First-principles data

* Sn2GeSi2 (P1), neutral Sn-on-Ge antisite (next to 2 Si and 2 Sn), 30-atom cell: DFT-PBEsol theoretical widest gap near the Fermi level 0.253 eV, theoretical gap between filled and empty levels 0.253 eV
* TaNbN (Cm), S substituting for N (site 2 of 2), 16.7% S: DFT-r2SCAN lattice constant a 5.381 Å, lattice constant b 9.318 Å, lattice constant c 5.048 Å, mean distance from the doped site to its 6 nearest neighbours 2.342 Å, change in volume per atom 4.971 %
* Pt5NiGeSi2 (I-4m2, #119): DFT-PBEsol elastic constant C33 240.2 GPa, elastic constant C44 58.24 GPa, Poisson's ratio (Hill average) 0.359, longitudinal speed of sound in a polycrystal 4.581 km/s, transverse speed of sound in a polycrystal 2.151 km/s, elastic Debye temperature 290.9 K
* V2NbTa2C5 (I4/mmm): PET-OMat-S (machine-learned potential) volume 11 Å³/atom
* magnesium yttrium platinum silicide (Mg3Y3PtSi2) (P-62m, #189), (10-10) slab, t_film = 18.6 Å: DFT-r2SCAN mean distance to the nearest neighbour 2.820 Å, distance between the film's outermost nuclei 17.46 Å, shortest distance between two atoms 2.693 Å
* WMoCuAl9 (P312): DFT-r2SCAN lattice constant a 4.862 Å, lattice constant c 8.711 Å
* lanthanum chromium fluoride (LaCrF6) (Fm-3m, #225), (001) slab, t_film = 12.6 Å: DFT-r2SCAN largest spin moment on one atom 2.539 μB
* Ta6Mo intermetallic (R-3, #148), (10-11) slab, t_film = 8.2 Å: DFT-HSE06 density of states within about 0.2 eV of the Fermi level 0.831 states/eV per atom